DFT results

At the r²SCAN level, monoclinic La$_{2}$Cu$_{3}$Au$_{2}$ (space group No. 12) shows a mean Bader atomic volume of lanthanum of 22.5 Å3, a mean Bader atomic volume of copper of 16.8 Å3 and a mean Bader atomic volume of gold of 26.8 Å3.
At the r²SCAN level, trigonal LaSc$_{3}$(BO$_{3}$)$_{4}$ shows a mean Bader atomic volume of lanthanum of 17.5 Å3, a mean Bader atomic volume of scandium of 9.0 Å3, a mean Bader atomic volume of boron of 1.6 Å3 and a mean Bader atomic volume of oxygen of 14.3 Å3.
According to r2SCAN+rVV10, cubic Rb$_{2}$LiEuBr$_{6}$ (space group No. 225) has a mean Bader atomic volume of rubidium of 31.5 Å3, a mean Bader atomic volume of lithium of 3.7 Å3, a mean Bader atomic volume of europium of 17.4 Å3 and a mean Bader atomic volume of bromine of 40.6 Å3.
At the r²SCAN level, monoclinic Mg$_{4}$Zn$_{3}$Ga$_{4}$ (space group No. 10) shows a mean Bader atomic volume of magnesium of 6.9 Å3, a mean Bader atomic volume of zinc of 22.8 Å3 and a mean Bader atomic volume of gallium of 24.4 Å3.
At the r2SCAN+U+rVV10 level, monoclinic Cs$_{3}$CuCd$_{2}$Cl$_{9}$ (space group No. 12) shows a mean Bader atomic volume of cesium of 35.2 Å3, a mean Bader atomic volume of copper of 10.8 Å3, a mean Bader atomic volume of cadmium of 15.5 Å3 and a mean Bader atomic volume of chlorine of 28.7 Å3.
According to r²SCAN, KPt5Ge2 (space group Immm) has a mean Bader atomic volume of potassium of 16.5 Å3, a mean Bader atomic volume of platinum of 19.9 Å3 and a mean Bader atomic volume of germanium of 12.9 Å3.
According to r²SCAN, monoclinic Ir$_{3}$Te$_{4}$S$_{2}$ (space group No. 12) has a mean Bader atomic volume of iridium of 18.9 Å3, a mean Bader atomic volume of tellurium of 24.4 Å3 and a mean Bader atomic volume of sulfur of 20.3 Å3.
According to r2SCAN+rVV10, tetragonal Y$_{5}$Sb$_{4}$Te (space group No. 87) has a mean Bader atomic volume of yttrium of 16.9 Å3, a mean Bader atomic volume of antimony of 42.2 Å3 and a mean Bader atomic volume of tellurium of 41.0 Å3.
According to r²SCAN, monoclinic Y$_{5}$Os$_{2}$O$_{12}$ (space group No. 12) has a mean Bader atomic volume of yttrium of 12.5 Å3, a mean Bader atomic volume of osmium of 10.7 Å3 and a mean Bader atomic volume of oxygen of 13.7 Å3.
At the r2SCAN+rVV10 level, monoclinic PbPtBr$_{6}$ (space group No. 15) shows a mean Bader atomic volume of lead of 24.8 Å3, a mean Bader atomic volume of platinum of 16.0 Å3 and a mean Bader atomic volume of bromine of 32.6 Å3.
At the r²SCAN level, monoclinic Tl$_{3}$AgF$_{6}$ (space group No. 12) shows a mean Bader atomic volume of thallium of 24.0 Å3, a mean Bader atomic volume of silver of 18.4 Å3 and a mean Bader atomic volume of fluorine of 14.6 Å3.
At the r²SCAN level, monoclinic Rb$_{2}$KYF$_{6}$ shows a mean Bader atomic volume of rubidium of 27.1 Å3, a mean Bader atomic volume of potassium of 19.2 Å3, a mean Bader atomic volume of yttrium of 12.3 Å3 and a mean Bader atomic volume of fluorine of 18.5 Å3.